Simulation summary

Calculations on an In atom (with a share of the trapped electrons; neighbours O at 2.10, 2.17, 2.23 and 2.36 Å; nearest metal In at 2.80 Å; 4.63 Å from the defect) at interstitial H (charge -1; as a hydroxyl; nearest metals Ga at 2.4 Å, In at 2.6 Å, In at 2.8 Å, Ga at 2.8 Å and In at 2.8 Å) in reduced-density amorphous InGaZnO₄ (ρ = 5.53 g cm⁻³) with r2SCAN ΔSCF (remark: not checked against measurements; a learned potential made the glass; the structure isn't a minimum in HSE06; metals trap two of the electrons, and in HSE06 such forms are almost never as stable as charge +1; includes a lasting rearrangement of the glass; without the cell's charged background, about 0.2 eV higher per unit of positive charge) yield a core-level In 3d binding-energy shift (relative to its element's mean in the defect-free film) of -0.25 eV.